Simulation summary

O7 Ru2 Sr3 in I4/mmm was studied in PBEsol, where its heat of formation equals -2.1 eV/atom. CdZnSc4O8 in F-43m was studied in SevenNet-0 (machine-learned potential), where its heat of formation equals -2.9 eV/atom. Within PBE, Ca1 O8 Ti4 in R-3m is found to have a heat of formation of -3.0 eV/atom. Within WC, Ag1 B2 Cu1 H8 in P3m1 (remark: doubtful: it includes the strain energy of another functional's geometry) is found to have a heat of formation of 0.1 eV/atom. Within LAK, In1 N3 Sc2 in P-3m1 (remark: doubtful: it includes the strain energy of another functional's geometry) is found to have a heat of formation of -1.4 eV/atom. Within PBE, a 2D form of S1 Se3 Ti2 is found to have a heat of formation of -1.2 eV/atom. Within r2SCAN, CoIrAl2 in P4/mmm (remark: doubtful: it includes the strain energy of another functional's geometry) is found to have a heat of formation of -0.8 eV/atom. TaNbS5 in I4mm was studied in PBE, where its heat of formation equals -0.6 eV/atom. As2 K4 Zn1 in C222$_1$ was studied in r2SCAN, where its heat of formation equals -0.6 eV/atom. ZrTa2Si3 in P-3m1 was studied in MACE-MPA-0 (machine-learned potential), where its heat of formation equals -0.3 eV/atom. Ga4 S1 Se3 in P3m1 was studied in PET-OMat-S+D3(BJ) (machine-learned potential), where its heat of formation equals -0.6 eV/atom. Within LDA, Al1 B2 N2 P1 in Amm2 (remark: doubtful: it includes the strain energy of another functional's geometry) is found to have a heat of formation of -0.6 eV/atom. Cu1 Fe1 I4 in Cm was studied in LDA (remark: doubtful: it includes the strain energy of another functional's geometry), where its heat of formation equals -0.4 eV/atom. Ge5 N8 Sn1 in Pm was studied in PET-OMAD-S (machine-learned potential), where its heat of formation equals -0.1 eV/atom. Nb1 Ru3 Ta1 Ti1 in Amm2 was studied in PBEsol, where its heat of formation equals -0.4 eV/atom. Within r2SCAN, LuAgSe2 in P212121 is found to have a heat of formation of -1.4 eV/atom. C1 Si1 Sn1 Ti1 in R3m was studied in PBE (remark: doubtful: it includes the strain energy of another functional's geometry), where its heat of formation equals 0.3 eV/atom. Ge6 Ir7 V4 in Im-3m was studied in PBE, where its heat of formation equals -0.2 eV/atom. Within PBE, O4 Si1 Sn1 in C222$_1$ is found to have a heat of formation of -2.0 eV/atom. Within PBE+D3(BJ), CdPbO2 in P4mm is found to have a heat of formation of -0.9 eV/atom. Si2 Ti1 Zr1 in Pmmn was studied in PBEsol, where its heat of formation equals -0.6 eV/atom. Within rSCAN, CuIn3 in R-3m (remark: doubtful: it includes the strain energy of another functional's geometry) is found to have a heat of formation of 0.1 eV/atom. I1 P1 Pd8 in P-4 was studied in PBE, where its heat of formation equals -0.2 eV/atom. Within rev-vdW-DF2, a 2D form of Mo1 Re1 Te4 is found to have a heat of formation of 0.1 eV/atom.